Calculated properties

Task: estimate the rev-vdW-DF2 result for AlH3 adsorbed on Al-terminated γ-TiAl(110).
Answer: shortest bond from adsorbate Al to surface Al 2.55 Å, shortest Al–Ti bond length between adsorbate and surface 2.76 Å, shortest H–Al bond length between adsorbate and surface 1.71 Å, shortest H–Ti bond length between adsorbate and surface 1.88 Å and length of the longest Al-H bond within the adsorbed species 1.92 Å

Q: What does rev-vdW-DF2 give for Al(N(CH3)2)2(MeCp) adsorbed on Al/Sc-terminated Al3Sc(111)?
A: The shortest bond from adsorbate Al to surface Al is 2.67 Å, the shortest Al–Sc bond length between adsorbate and surface is 3.00 Å, the shortest N–Al bond length between adsorbate and surface is 2.10 Å, the shortest N–Sc bond length between adsorbate and surface is 2.42 Å, the longest C–C bond in the adsorbed species is 1.49 Å and the Al-C bond length of the adsorbed species is 2.08 Å.